1. Rb2Li2ZrTe4 [C2], neutral Rb monovacancy, 36-atom cell, from the pure elements: PET-OMat-S (machine-learned potential) formation energy 2.3 eV
2. CrMo3C2N2 [P3m1], neutral N on the C site (next to 6 Mo), 32-atom cell, from the pure elements: PBEsol formation energy -1.0 eV
3. In6PAs2Sb3 [Cm], neutral As vacancy (site 2 of 2), 24-atom cell, from the pure elements: r2SCAN formation energy 2.5 eV
4. Nb2Mn3Rh [P63/mmc], neutral Nb-on-Rh antisite, 36-atom cell, from the pure elements: HSE06 (remark: doubtful: it includes the strain energy of another functional's geometry) formation energy 1.8 eV
5. Sr3MgAl8 [R3m], neutral Mg monovacancy, 48-atom cell, from the pure elements: HSE06 (remark: doubtful: it includes the strain energy of another functional's geometry) formation energy 0.6 eV
6. SrAs [Immm], neutral As self-interstitial, 32-atom cell, Sr-rich: mBEEF formation energy 2.7 eV
7. La2CuZnSi2 [P-6m2], neutral Si on the Cu site, 24-atom cell, from the pure elements: PBEsol formation energy -1.1 eV
8. Sc7CoCl12 [R-3], neutral Cl interstitial, 40-atom cell, from the pure elements: r2SCAN formation energy -1.1 eV
9. zinc titanium nitride [I-42d], neutral Zn on the N site, 40-atom cell, from the pure elements: HSE06 (remark: doubtful: it includes the strain energy of another functional's geometry) formation energy 6.3 eV
10. ScPdSn [P-62c], neutral Sc on the Pd site (10-fold site), 36-atom cell, from the pure elements: HSE06 (remark: doubtful: it includes the strain energy of another functional's geometry) formation energy 3.2 eV
11. BaSrZn2Sn2 [P-3m1], neutral Sn monovacancy, 24-atom cell, from the pure elements: PET-OMAD-S (machine-learned potential) formation energy 2.3 eV
12. InAl4P5 [I-4m2], neutral Al-on-In antisite, 50-atom cell, from the pure elements: rVV10 (remark: doubtful: it includes the strain energy of another functional's geometry) formation energy -1.2 eV
13. Au5Ag7 [Pmm2], neutral Au interstitial, 36-atom cell, Ag-rich: PBEsol formation energy 3.9 eV
14. ZrTi2SnS8 [P2/m], neutral S monovacancy (site 3 of 4), 24-atom cell, from the pure elements: rVV10 formation energy 1.5 eV
15. RbYIn2Cl6 [R3], neutral H in an interstitial position, 30-atom cell, from the pure elements: HSE06 (remark: doubtful: it includes the strain energy of another functional's geometry) formation energy 1.7 eV
16. AuAgF6 [P312], neutral Cu in an interstitial position, 24-atom cell, from the pure elements: vdW-DF (remark: doubtful: it includes the strain energy of another functional's geometry) formation energy -2.3 eV
17. Ba2AgSbO6 [I4/m], neutral Sb vacancy, 50-atom cell, from the pure elements: HSE06 formation energy 11.1 eV
18. La2Ni2AsP [P-6m2], neutral Ni monovacancy (next to 3 As), 24-atom cell, from the pure elements: PBEsol formation energy 0.7 eV
19. Li2TeCl6 [P-31m], neutral Li monovacancy, 27-atom cell, from the pure elements: r2SCAN+D3(BJ) formation energy 4.5 eV
20. TiNi6Zn [P4/mmm], neutral Zn monovacancy, 32-atom cell, from the pure elements: TM (remark: doubtful: it includes the strain energy of another functional's geometry) formation energy 2.9 eV
21. Ta3NbC [P-1], neutral Ta vacancy (site 2 of 3), 30-atom cell, from the pure elements: vdW-DF3-opt2 (remark: doubtful: it includes the strain energy of another functional's geometry) formation energy 4.3 eV
22. lanthanum aluminum germanide [P-6m2], neutral C in an interstitial position, 24-atom cell, from the pure elements: MACE-MPA-0 (machine-learned potential) formation energy 0.5 eV
23. Ir5AuZn6 [Immm], neutral Ir monovacancy (site 1 of 3), 24-atom cell, from the pure elements: PBEsol formation energy 0.2 eV
24. Mg3Zn2Sn [P4/mmm], neutral Zn on the Sn site, 54-atom cell, from the pure elements: vdW-DF3-opt1 (remark: doubtful: it includes the strain energy of another functional's geometry) formation energy 0.5 eV